First-principles data

compound	symmetry	system	method	remark	net spin magnetic moment per cell [μB]	largest local magnetic moment (spin contribution) [μB]
monoclinic Ag2CdSiS3Se	Cm	As_Se center, 1 in 4	GGA-PBEsol	doubtful	0.500	0.107
trigonal Na2ThAs2	P-3m1	neutral V_Th center, 45-atom cell	r²SCAN	-	4	0.361
monoclinic Hf2ZrVSe8	P2/m	neutral v_Hf center (site 2 of 2), 24-atom cell	HSEsol	-	2.685	1.698
antifluorite Mg2C	-	Rh_Mg center, 3.85% Rh	vdW-DF-cx	doubtful: the moment doesn't fit the electron count, so bands are partly filled on this k-mesh	2.82	1.026
tetragonal Nb4Co5Sb5	I-4	Ti_Nb center, 1 in 8	BLYP	doubtful	0.405	0.041
monoclinic ordered Cs0.4Li0.6At	C2/m	Pb_Li center (6-fold site), 1 in 9	HLE16	-	0.990	0.392
betaII-Li2FeSiO4	-	Sb_Fe center, 1 in 4	GGA-PBEsol	-	11	3.117
SrCuF4	I4/mcm	neutral Sr vacancy, 24-atom cell	r2SCAN+rVV10	-	2	0.523